An N atom (in a molecule with no bond to the surface; bonded to 2 H and C; accepting an H bond from O, donating an H bond to O) of intact adsorbed aniline on SiO₂(101) (α-cristobalite, single SiOH: 4.9 nm⁻²) (adsorbate coverage of 0.61 per nm²) was studied in r²SCAN+rVV10, where its N-H bond distance equals 1.01 angstrom, its N-C bond distance equals 1.40 angstrom, its acceptor···H separation in the H bond accepted from O–H equals 1.89 angstrom, its H···acceptor distance of the hydrogen bond donated to O equals 2.09 angstrom and its Δz above the uppermost heavy atom of the adsorbate-free surface equals 1.7 angstrom.

Within r²SCAN+rVV10, a surface N atom (bonded to 2 H and Si, and to Hf of the adsorbate; 0.1 Å above the adsorbate-free surface's top heavy atom) beside intact adsorbed HfBr4 on amorphous Si₃N₄ with areal densities of 4.3 × 10¹⁴ NH₂/cm² and 4.3 × 10¹⁴ NH/cm² (adsorbate coverage of 0.86 per nm²) (remark: one small patch, and a learned potential made the glass; the surface is metastable, as it has a lower form; at best metastable, as a reacted form is lower) is found to have a N-H bond distance of 1.02 angstrom, a N-Si bond distance of 1.77 angstrom and a d(N–Hf_ads) of 2.35 angstrom.